Calculated properties

Zn on Ir's site in amorphous Ir45Ta55, mean over sites
functional: r²SCAN
remark: this method missed its lab check; a learned potential made the glass; only 2 sites gave a value; sites were chosen for an easy hop of the host's atom
vacancy-hop activation energy relative to Ir self-diffusion (migration barrier difference minus binding energy): -0.02 eV

Ir-site Ag in amorphous Ir45Ta55, averaged over the different sites
functional: r²SCAN
remark: this method missed its lab check; a learned potential made the glass; only 2 sites gave a value; sites were chosen for an easy hop of the host's atom
vacancy-hop activation energy relative to Ir self-diffusion (migration barrier difference minus binding energy): -0.36 eV